Simulation summary

We ran r²SCAN on rhombohedral CoPt<sub>2</sub>Ni<sub>2</sub> [R3m] and found that its atomic volume is 13.0 A^3/atom.

We ran HISS on the (100) surface of YFe2BSi [I4mm] (5.6 Å film) and found that its net spin moment is 0.93 Bohr magnetons per atom.

When the (101) surface of Ti4CoBi2 [I4/mcm] (4.4 Å film) is calculated with HSE06 (remark: doubtful: it includes the strain energy of another functional's geometry), the surface energy per unit area is 1.41 J m-2.

We ran MACE-MPA-0 (machine-learned potential) on hexagonal Nb<sub>2</sub>Ni<sub>3</sub>Al [P6<sub>3</sub>/mmc] and found that its bulk modulus B is 175 GPa.

When Al at the Zn position (site 1 of 2) in tetragonal CrZn<sub>6</sub> [I4/mmm] (1 in 24) is calculated with HSEsol, the density of states within about 0.4 eV of the Fermi energy is 0.255 states/eV per atom, the spin polarization P close to the Fermi level is -3.58 %, the net spin magnetic moment per cell is 0.298 μ_B and the highest spin magnetic moment among all atomic sites is 3.314 μ_B.

When tetragonal YMnNiGe<sub>2</sub> [I-4m2] is calculated with PBEsol, the elastic modulus C<sub>13</sub> is 85.70 GPa, the elastic modulus C<sub>33</sub> is 183.6 GPa, the elastic modulus C<sub>44</sub> is 63.55 GPa, the highest spin magnetic moment among all atomic sites is 2.725 μ_B, the isotropic Poisson ratio (VRH) is 0.289 and the aggregate compressional wave velocity V<sub>P</sub> is 4.992 km s⁻¹.

When the (100) surface of NbRhPtCu [I-4m2] (3.9 Å film) is calculated with PBEsol, the surface energy per unit area is 2.65 J m-2.

When ZrCuGa [Pnma] is calculated with PBEsol, the density of states within about 0.4 eV of the Fermi energy is 0.695 states/eV per atom.

We ran PBEsol on hexagonal MgPdGa [P-62m] (remark: without LO-TO splitting) and found that its highest phonon wavenumber at q = 0 (without LO–TO splitting) is 270 cm⁻¹.

We ran SCAN+rVV10 on a neutral Cr monovacancy in rhombohedral Tl<sub>2</sub>Cr<sub>2</sub>PbO<sub>8</sub> [R-3m] (26-atom cell, from the pure elements) (remark: doubtful: it includes the strain energy of another functional's geometry) and found that its formation energy E<sub>f</sub> is 10.41 eV.

We ran r²SCAN on the (010) surface of Rb2PdO2 [Immm] (12.3 Å film) and found that its surface energy per unit area is 0.82 J m-2.

When the (001) facet of tetragonal Ti<sub>4</sub>In<sub>2</sub>C [I4<sub>1</sub>/amd] (12.7 Å film) is calculated with HSE12s (remark: doubtful: it includes the strain energy of another functional's geometry), the surface energy per unit area is 1.21 J m-2.

When orthorhombic Sr<sub>2</sub>Cu<sub>2</sub>SbAs [Imma] is calculated with LDA (remark: doubtful: it includes the strain energy of another functional's geometry), the mixing enthalpy with respect to P4/nmm SrCuAs and P4/nmm SrCuSb is 8.772 meV atom⁻¹.

When the (110) surface of CoV [Pm-3m] (6.1 Å film) is calculated with PBEsol, the net spin moment is 0.36 Bohr magnetons per atom.

We ran r²SCAN+SOC on the (010) facet of monoclinic La<sub>2</sub>AgF<sub>8</sub> [C2/m] (5.6 Å film) and found that its calculated energy gap is 0.00 eV.

When the (110) facet of tetragonal Ti<sub>5</sub>Co<sub>4</sub>Cu [P4/mmm] (4.1 Å film) is calculated with PET-OMat-S (machine-learned potential), the surface energy per unit area is 1.61 J m-2.

We ran PET-MAD-S 1.6 (machine-learned potential) on rhombohedral Nb<sub>2</sub>CSb [R-3m] and found that its enthalpy of formation is -0.49 eV per atom.

When Ir substituting for Sc in Sc2C [P-3m1] (1 in 18) is calculated with vdW-DF2, the density of states within about 0.4 eV of the Fermi energy is 0.770 states/eV per atom.

When Rb at the Cs position in tetragonal CsK<sub>2</sub>CoO<sub>2</sub> [I4/mmm] (1 in 5) is calculated with PBEsol, the energy of substitution is 0.10 eV.

Experiment gives BaAl2S4 (cubic, Pa-3) a band gap of 4.1 eV. When tetragonal BaAl<sub>2</sub>S<sub>4</sub> [P4/nbm] is calculated with PBE0-1/3, the calculated widest gap in the density of states around E<sub>F</sub> is 6.264 eV and the calculated HOMO-LUMO gap is 6.264 eV.

When the (010) facet of monoclinic MgHg<sub>2</sub>SeTe<sub>2</sub> [Cm] (6.8 Å film) is calculated with HSE06, the CBM depth below vacuum is 3.77 eV.

We ran r²SCAN on Au at the Zn position (next to 8 Y and 6 Zn) in monoclinic Y<sub>6</sub>RhZn<sub>5</sub> [C2/m] (1 in 15) and found that its unit cell dimension a is 5.000 Å, its cell parameter along the b axis is 14.99 Å, its lattice parameter c is 7.076 Å, its average nearest-neighbor distance at the 14-coordinate dopant site is 3.304 Å and its relative change in volume per atom is 0.099 %.

When orthorhombic TiVO<sub>4</sub> [Pmc2<sub>1</sub>] is calculated with PBEsol, the lowest optical phonon frequency at Γ (imaginary shown as negative) is 40.01 cm⁻¹.

When a neutral Te monovacancy (site 6 of 7) in monoclinic Ge<sub>2</sub>Sb<sub>4</sub>SeTe<sub>7</sub> [Pm] (28-atom cell, from the pure elements) is calculated with rev-vdW-DF2 (remark: doubtful: it includes the strain energy of another functional's geometry), the formation energy E<sub>f</sub> is 1.66 eV.